Calculated properties

r²SCAN+SOC gives a sheet of WMoS3Se (remark: doubtful) an ionization potential of 5.9 eV.
r²SCAN predicts that a (010)-oriented Cs2AgCuO4 surface in No. 38 (film 5.2 angstroms in thickness) has an ionization potential of 3.2 eV.
r²SCAN+D3(BJ) gives a (001)-oriented pseudobrookite Sc2TiO5 surface (film 20.0 angstroms in thickness) an ionization potential of 7.6 eV.
r²SCAN predicts that a (100)-oriented AcHO2 surface in No. 11 (film 13.0 angstroms in thickness) has an ionization potential of 4.6 eV.
GAM predicts that a (010)-oriented NaLiTe surface in No. 62 (film 11.4 angstroms in thickness) has an ionization potential of 4.4 eV.
TASK predicts that a (110)-oriented YAgS2 surface in No. 12 (film 11.5 angstroms in thickness) has an ionization potential of 5.5 eV.
GAM predicts that a sheet of HfZr3Se8 in No. 166 (2L) has an ionization potential of 5.4 eV.
HSE06 predicts that a (101)-oriented Sr2Sb2Te surface in No. 139 (film 12.5 angstroms in thickness) has an ionization potential of 2.8 eV.
PBEsol gives a (100)-oriented Na2LiPSe4 surface in No. 82 (film 10.7 angstroms in thickness) an ionization potential of 5.4 eV.
HSE06 gives a (11-20)-oriented LaCu2InO4 surface in No. 164 (film 9.0 angstroms in thickness) an ionization potential of 4.7 eV.
HISS+SOC gives a (010)-oriented Mg2CdHgSe4 surface in No. 8 (film 10.7 angstroms in thickness) an ionization potential of 6.6 eV.
r²SCAN gives a (010)-oriented Fe2P2O7 surface in No. 12 (film 8.0 angstroms in thickness) (remark: doubtful: the cells may differ in a second way, such as a distortion that only some of them made, so their differences needn't come from the stated change) an ionization potential of 4.3 eV.
r²SCAN+D4 gives a (11-20)-oriented In3GaPAs3 surface in No. 156 (film 8.4 angstroms in thickness) an ionization potential of 5.4 eV.
rVV10 predicts that a sheet of VSe2 in R3m (1 layer) has an ionization potential of 5.7 eV.
PBEsol gives the (100) surface of AlTiTaO6 in P42nm (6.9 Å film) an ionization potential of 7.9 eV.
r²SCAN+D3(BJ) predicts that O_F (site 2 of 6) in a sheet of ZnBi2F12 (8.33% O substitution) has an ionization potential of 10.2 eV.